Simulation summary

[ωB97M-V//r²SCAN+rVV10] BCl3 adsorbed on bare Si(111), with adatoms and rest atoms (2×2), coverage 0.65 per nm², reacted: split into BCl2 (on Si) and Cl (on Si), 1 B-Cl bond opened (remark: the same calculation in r2SCAN+rVV10 missed its lab check; other products may be lower): reactive adsorption energy from the gas (negative if exothermic) = -2.18 eV
[ωB97M-V//r²SCAN+rVV10] GaMe3 adsorbed on β-Si3N4(0001) with 6.0 Cl and 6.0 NH per nm², coverage 0.67 per nm², reacted: split into GaC2H6Cl (with Cl from the surface, unbound) and CH3 (on Si), 1 Ga-C bond opened (remark: not checked against measurements; other products may be lower): reactive adsorption energy from the gas (negative if exothermic) = -1.03 eV